DFT results

- V3Fe3Co2 (space group P-4m2), +0.5% biaxial strain in the (001) plane: PBEsol density of states N(E) averaged over approximately E_F ± 0.2 eV 0.877 states/eV per atom, spin polarization ratio near the Fermi energy 6.50 %, largest local magnetic moment (spin contribution) 2.274 Bohr magnetons, energy difference ΔE with respect to the unstrained lattice 0.489 meV atom⁻¹, average in-plane stress (σ_xx + σ_yy)/2 (tensile > 0) 1.594 GPa
- TiNiSi4 (space group Amm2): PBE density of states N(E) averaged over approximately E_F ± 0.2 eV 0.557 states/eV per atom
- AuAg2CuIn (space group R3m), at 6 GPa: revTPSS (remark: doubtful) density of states N(E) averaged over approximately E_F ± 0.2 eV 0.262 states/eV per atom
- Hf3CrN4 (space group C2/m): optB86b-vdW density of states N(E) averaged over approximately E_F ± 0.2 eV 0.246 states/eV per atom, spin polarization ratio near the Fermi energy -55.72 %, largest local magnetic moment (spin contribution) 0.981 Bohr magnetons